Compound & Space group & Method & Remark & Result \\
\hline
ErAsTe & Pnma & DFT (r2SCAN) & 4f levels left out & pressure coefficient of the band gap dE_g/dP -0.5 meV/GPa; calculated slope of E_g versus the natural logarithm of volume 0.04 eV; calculated V(∂E_g^dir/∂V) -0.47 eV; bulk modulus under hydrostatic loading 71.5 GPa \\
Ba2Zn(BO3)2 & R-3m & DFT (r2SCAN) & - & pressure coefficient of the band gap dE_g/dP 52.5 meV/GPa; calculated slope of E_g versus the natural logarithm of volume -4.84 eV; calculated V(∂E_g^dir/∂V) -4.84 eV; bulk modulus under hydrostatic loading 92.1 GPa \\
strontium selenogallate (SrGa2Se4) & I422 & r²SCAN+rVV10 & - & pressure coefficient of the band gap dE_g/dP -19.3 meV/GPa; calculated slope of E_g versus the natural logarithm of volume 0.68 eV; calculated V(∂E_g^dir/∂V) 0.16 eV; bulk modulus under hydrostatic loading 35.3 GPa \\
sodium niobium sulfide (NaNbS2) & P63/mmc & DFT (r2SCAN) & - & pressure coefficient of the band gap dE_g/dP 14.9 meV/GPa; calculated slope of E_g versus the natural logarithm of volume -1.24 eV; calculated V(∂E_g^dir/∂V) -2.71 eV; bulk modulus under hydrostatic loading 82.8 GPa \\
tantalum rhodium antimonide (Ta4Rh5Sb5) & I-4 & DFT (r2SCAN) & - & pressure coefficient of the band gap dE_g/dP 2.6 meV/GPa; calculated slope of E_g versus the natural logarithm of volume -0.41 eV; calculated V(∂E_g^dir/∂V) -0.34 eV; bulk modulus under hydrostatic loading 158 GPa \\
ordered MgSe0.8S0.2 & Immm & DFT (r2SCAN) & - & pressure coefficient of the band gap dE_g/dP 26.3 meV/GPa; calculated slope of E_g versus the natural logarithm of volume -1.80 eV; calculated V(∂E_g^dir/∂V) -1.83 eV; bulk modulus under hydrostatic loading 68.5 GPa \\
Fe5Sb(PO4)6 & P1 & r²SCAN+U & - & pressure coefficient of the band gap dE_g/dP -15.6 meV/GPa; calculated slope of E_g versus the natural logarithm of volume 2.16 eV; calculated V(∂E_g^dir/∂V) 3.25 eV; fractional change in magnetic moment per fractional change in volume 0.04; bulk modulus under hydrostatic loading 139 GPa \\
C4H10Cl4O2W & Cc & r²SCAN+rVV10 & - & pressure coefficient of the band gap dE_g/dP -27.0 meV/GPa; calculated slope of E_g versus the natural logarithm of volume 0.32 eV; calculated V(∂E_g^dir/∂V) 0.23 eV; fractional change in magnetic moment per fractional change in volume 0.02; bulk modulus under hydrostatic loading 11.8 GPa \\
lanthanum palladium oxide (La2Pd2O7) & Fd-3m & DFT (r2SCAN) & - & pressure coefficient of the band gap dE_g/dP 8.2 meV/GPa; calculated slope of E_g versus the natural logarithm of volume -1.45 eV; calculated V(∂E_g^dir/∂V) -2.15 eV; bulk modulus under hydrostatic loading 178 GPa \\
ZnTiAs2O6 & Cm & DFT (r2SCAN) & - & pressure coefficient of the band gap dE_g/dP 35.0 meV/GPa; calculated slope of E_g versus the natural logarithm of volume -1.94 eV; calculated V(∂E_g^dir/∂V) -0.78 eV; bulk modulus under hydrostatic loading 55.4 GPa \\
ordered Hg0.5Zn0.5Se & Pmn21 & r²SCAN+rVV10 & - & pressure coefficient of the band gap dE_g/dP 39.9 meV/GPa; calculated slope of E_g versus the natural logarithm of volume -2.34 eV; calculated V(∂E_g^dir/∂V) -2.34 eV; bulk modulus under hydrostatic loading 58.7 GPa \\
C14H15Cl2NS & P-1 & r²SCAN+rVV10 & - & pressure coefficient of the band gap dE_g/dP 14.5 meV/GPa; calculated slope of E_g versus the natural logarithm of volume -0.17 eV; calculated V(∂E_g^dir/∂V) -0.34 eV; bulk modulus under hydrostatic loading 11.4 GPa \\
RbS2IO8 & C2/m & DFT (r2SCAN) & - & pressure coefficient of the band gap dE_g/dP -10.6 meV/GPa; calculated slope of E_g versus the natural logarithm of volume 0.11 eV; calculated V(∂E_g^dir/∂V) 0.33 eV; bulk modulus under hydrostatic loading 9.9 GPa \\
MgScO(BO3) & Pnma & DFT (r2SCAN) & - & pressure coefficient of the band gap dE_g/dP 10.6 meV/GPa; calculated slope of E_g versus the natural logarithm of volume -1.52 eV; calculated V(∂E_g^dir/∂V) -1.61 eV; bulk modulus under hydrostatic loading 144 GPa \\
magnesium nickel manganese oxide (Mg14NiMnO16) & P4/mmm & r²SCAN+U & - & pressure coefficient of the band gap dE_g/dP -10.1 meV/GPa; calculated slope of E_g versus the natural logarithm of volume 1.69 eV; fractional change in magnetic moment per fractional change in volume 0.04; bulk modulus under hydrostatic loading 168 GPa \\
KCdAu3(CN)6 & P312 & DFT (r2SCAN) & - & pressure coefficient of the band gap dE_g/dP -424 meV/GPa; calculated slope of E_g versus the natural logarithm of volume 6.17 eV; calculated V(∂E_g^dir/∂V) 6.17 eV; bulk modulus under hydrostatic loading 14.6 GPa \\
C12H12N4O4Zn & P-1 & r²SCAN+rVV10 & - & pressure coefficient of the band gap dE_g/dP -54.0 meV/GPa; calculated slope of E_g versus the natural logarithm of volume 0.66 eV; calculated V(∂E_g^dir/∂V) 1.65 eV; bulk modulus under hydrostatic loading 12.2 GPa \\
Sr2B2S5 & P1 & r²SCAN+rVV10 & - & pressure coefficient of the band gap dE_g/dP -126 meV/GPa; calculated slope of E_g versus the natural logarithm of volume 2.69 eV; calculated V(∂E_g^dir/∂V) 1.47 eV; bulk modulus under hydrostatic loading 21.3 GPa \\
CH3KO4S & P21/c & r²SCAN+rVV10 & - & pressure coefficient of the band gap dE_g/dP 151 meV/GPa; calculated slope of E_g versus the natural logarithm of volume -3.30 eV; calculated V(∂E_g^dir/∂V) -3.35 eV; bulk modulus under hydrostatic loading 21.8 GPa \\
CaLa2PdO6 & P21/c & DFT (r2SCAN) & - & pressure coefficient of the band gap dE_g/dP 22.7 meV/GPa; calculated slope of E_g versus the natural logarithm of volume -3.33 eV; calculated V(∂E_g^dir/∂V) -3.43 eV; bulk modulus under hydrostatic loading 147 GPa \\
CsReBrCl3 & Ama2 & r²SCAN+rVV10 & - & pressure coefficient of the band gap dE_g/dP -16.3 meV/GPa; calculated slope of E_g versus the natural logarithm of volume 0.30 eV; calculated V(∂E_g^dir/∂V) 0.19 eV; bulk modulus under hydrostatic loading 18.2 GPa \\
La2Zr2O5Te2 & I4/mmm & r²SCAN+rVV10 & - & pressure coefficient of the band gap dE_g/dP -48.6 meV/GPa; calculated slope of E_g versus the natural logarithm of volume 2.39 eV; calculated V(∂E_g^dir/∂V) 2.39 eV; bulk modulus under hydrostatic loading 49.2 GPa \\
yttrium copper oxide (YCu2O4) & C2/c & DFT (r2SCAN) & - & pressure coefficient of the band gap dE_g/dP -4.6 meV/GPa; calculated slope of E_g versus the natural logarithm of volume 0.79 eV; calculated V(∂E_g^dir/∂V) 0.65 eV; fractional change in magnetic moment per fractional change in volume 0.18; bulk modulus under hydrostatic loading 170 GPa \\
InBO2 & P41 & DFT (r2SCAN) & - & pressure coefficient of the band gap dE_g/dP -116 meV/GPa; calculated slope of E_g versus the natural logarithm of volume 2.08 eV; calculated V(∂E_g^dir/∂V) 2.11 eV; bulk modulus under hydrostatic loading 18.0 GPa \\